Simulation summary

Crystal  Space group  System  Functional  Remark  Rate of change of formation energy with (001) in-plane biaxial tensile strain at charge 0 [meV/%]  Rate of change of the formation energy with uniaxial-stress tensile strain along [100], q = 0, lowest value over orientations [meV/%]  dE_f/dε for uniaxial stress ∥ [100] (ε > 0 in tension, q = 0, max. over orientations) [meV/%]
α-quartz SiO2  P3221  C on O's site next to interstitial Na, in its lowest form at each charge  HSEsol  the supercell may bias an open shell's anisotropy; not checked against measurements  -95  -60  -20